Simulation summary

Compound, Method, Remark, Result
"single Fe atom adsorbed at an A-type, square-microfaceted step of Hf(0001)", transition-state theory on r2SCAN+rVV10 with PBEsol's prefactor, "this method missed its lab check on barriers; functionals disagree on its spin; the slab's magnetism may be an artefact; only a scale, as the barrier is under 3 kT", single-path rate of terrace migration by hopping at 250 °C 7e+11 s⁻¹; single-path rate of terrace migration by hopping at 400 °C 1.2e+12 s⁻¹
a single Zn adatom at an A step (with a square microfacet) of Pd(111), transition-state theory on RPBE with PBEsol's prefactor, "the same calculation in r2SCAN+rVV10 missed its lab check on barriers; the slab's magnetism may be an artefact; only a scale, as the barrier is under 3 kT", single-path rate of terrace migration by hopping at 250 °C 2e+11 s⁻¹; single-path rate of terrace migration by hopping at 400 °C 3.4e+11 s⁻¹
"single Mg atom adsorbed at an A-type, square-microfaceted step of Rh(111)", transition-state theory on r2SCAN+rVV10 with PBEsol's prefactor, this method missed its lab check on barriers; the slab's magnetism may be an artefact, single-path rate of terrace migration by hopping at 25 °C 1e+11 s⁻¹
a single Sb adatom at a B step (with a triangular microfacet) of Al(111), transition-state theory on RPBE with r2SCAN+rVV10's prefactor, the same calculation in r2SCAN+rVV10 missed its lab check on barriers, single-path rate of terrace migration by hopping at 25 °C 7.4e+08 s⁻¹; single-path rate of terrace migration by hopping at 100 °C 3.6e+09 s⁻¹; single-path rate of terrace migration by hopping at 250 °C 2.2e+10 s⁻¹; single-path rate of terrace migration by hopping at 400 °C 6.1e+10 s⁻¹